First-principles data

According to r²SCAN+U+rVV10, Mo3N2Cl11 in Pca21 has a shortest Mo–N distance of 1.67 angstrom and a shortest Mo–Cl distance of 2.26 angstrom.
According to r²SCAN+rVV10, BaPtBiSb in Cmcm has a Re εr at 633 nm wavelength of 2.0 and an Im(ε) at 633 nm of 17.